Calculated properties

Within ωB97M-V//ωB97X-D3(BJ), the pre-reactive complex for the protonolysis reaction Hf(NH2)F3 + NH3 → Hf(NH2)2F2 + HF in the gas phase (singlet) (remark: not checked against measurements) is found to have an enthalpy at 298 K relative to the separated reactants of -90.9 kJ/mol. the reactant complex of the gas-phase ligand exchange AlF3 + Si(CH3)3(N(CH3)2) → Al(N(CH3)2)F2 + SiF(CH3)3 (singlet) was studied in ωB97M-V//ωB97X-D3(BJ) (remark: not checked against measurements), where its enthalpy at 298 K relative to the separated reactants equals -186.7 kJ/mol. Within PW6B95-D3(BJ)//ωB97X-D3(BJ), a reaction intermediate of TaH2F3 + BH3 → TaH3F2 + BH2F (ligand exchange, gas phase) (singlet, with both the old and the new bonds) (remark: not checked against measurements) is found to have an enthalpy at 298 K relative to the separated reactants of -90.6 kJ/mol. Within PBE0-D3(BJ)//ωB97X-D3(BJ), the pre-reaction complex of the gas-phase ligand exchange SiH2(CH3)2 + AlH3 → SiH3CH3 + AlH2(CH3) (singlet) (remark: not checked against measurements) is found to have an enthalpy at 298 K relative to the separated reactants of -41.2 kJ/mol. the intermediate complex on the reactant side of the transition state for the gas-phase insertion Al(CH3)2Cl + GeH2 → Al(GeH2CH3)(CH3)Cl (singlet) was studied in ωB97M-V//ωB97X-D3(BJ) (remark: not checked against measurements), where its enthalpy at 298 K relative to the separated reactants equals -104.0 kJ/mol. the product complex for the gas-phase ligand-exchange reaction AlF3 + BBr3 → AlBrF2 + BBr2F (singlet) was studied in PW6B95-D3(BJ)//ωB97X-D3(BJ) (remark: not checked against measurements), where its enthalpy at 298 K relative to the separated reactants equals -125.0 kJ/mol. the reactant complex of the gas-phase oxidative addition NbCp(CO)3 + CH3CH2I → Nb(C2H5)CpI(CO)3 (singlet) was studied in r²SCAN-D4//ωB97X-D3(BJ) (remark: not checked against measurements), where its enthalpy at 298 K relative to the separated reactants equals -105.2 kJ/mol. Within PBE0-D3(BJ)//ωB97X-D3(BJ) (ωB97X-V for some structures), the reactant complex of the gas-phase ligand exchange Ni(tmeda)Cl2 + SiH2I2 → Ni(tmeda)ClI + SiH2ClI (triplet; tmeda: tetramethylethylenediamine) (remark: not checked against measurements) is found to have an enthalpy at 298 K relative to the separated reactants of -31.6 kJ/mol. Within ωB97M-V//ωB97X-D3(BJ), the product complex of the gas-phase protolysis TaCp(CO)4 + HI → TaI(CO)4 + CpH (singlet) (remark: not checked against measurements) is found to have an enthalpy at 298 K relative to the separated reactants of -14.8 kJ/mol. the reactant complex of the gas-phase protolysis Ir(EtCp)(CO)2 + HCl → IrCl(CO)2 + EtCpH (singlet; EtCpH: 1-ethylcyclopentadiene) was studied in ωB97M-V//ωB97X-D3(BJ) (remark: not checked against measurements), where its enthalpy at 298 K relative to the separated reactants equals -27.6 kJ/mol. the pre-reaction complex of the gas-phase ligand exchange Sc(C2H5)2Br + Zn(C2H5)2 → Sc(C2H5)3 + Zn(C2H5)Br (singlet) was studied in ωB97M-V//ωB97X-D3(BJ) (remark: not checked against measurements), where its enthalpy at 298 K relative to the separated reactants equals -106.2 kJ/mol. Within ωB97M-V//ωB97X-D3(BJ), the entrance-channel complex of the gas-phase HfCl4 + GeH3 → HfCl3 + GeH3Cl abstraction (doublet) (remark: not checked against measurements; strong spin-orbit coupling is left out) is found to have an enthalpy at 298 K relative to the separated reactants of -15.6 kJ/mol.